Calculated properties

## Sr-substituted polar orthorhombic Hf0.5Zr0.5O2 with Sr on 3.12% of cation sites and 1.56% of the O sites vacant to compensate it, εxx = εyy = +3% referred to the polar phase's (001) plane, this phase's own lowest-energy orientation, one SQS realization, Zr16Hf15SrO63
PBEsol results
remark: not checked against measurements
shortest pseudocubic lattice parameter: 4.953 Å
intermediate pseudocubic lattice constant: 5.191 Å
largest of the three pseudocubic cell lengths: 5.410 Å

## bare Mo(110), band of the symmetric Mo-N stretch of N bonded to two C and two Mo (mixed with the motion of the slab's own bonds; one mode per cell) at the reacting site before the step NMe2* + H* → HNMe2 (earlier: HNMe2 dissociates at a bond to H), 1.1 nm² cell
rev-vdW-DF2 results
remark: such values missed their lab check in r2SCAN+rVV10
harmonic vibrational frequency: 315 1/cm